Calculated properties

formula	functional	shortest C-Rh distance (adsorbate C, surface Rh) [angstrom]	longest C-N bond length in the adsorbate [angstrom]	longest C-H bond length in the adsorbate [angstrom]
CH2NC on Rh(111)	rev-vdW-DF2	2.00	1.33	1.10